Computed values

Q: What does r²SCAN give for VH2 [I4/mmm]?
A: The ΔH$_f$ is -0.28 eV per atom.

Task: estimate the DD-r²SCANH with spin-orbit coupling result for LuZrO3F [P21].
Answer: computed VBM–CBM gap 6.90 eV